First-principles data

When Rb₈H₃O (R-3m, #166) is calculated with r2SCAN+rVV10, the ΔH_f is -0.40 eV per atom. We ran r²SCAN on GdAgMg14Se16 (Fmm2) and found that its ΔH_f is -1.31 eV per atom.